First-principles data

| Formula | Symmetry | Case | Functional | Distance between As and its nearest neighbor O in the +7 charge state [Å] | Displacement of As from the lattice site in charge state +7 [Å] | Distance between As and its nearest neighbor O in the +5 charge state [Å] | Displacement of As from the lattice site in charge state +5 [Å] | Distance between As and its nearest neighbor O in the +3 charge state [Å] | Displacement of As from the lattice site in charge state +3 [Å] |
|---|---|---|---|---|---|---|---|---|---|
| SnZn2O4 | P4_122 | substitutional As impurity at the O site (As_O), Wyckoff site 8d, coordinated by 3 Zn and 1 Sn at an average distance of 2.04 Å | DD-RSH-CAM | 1.70 | 2.53 | 1.77 | 2.11 | 1.83 | 1.24 |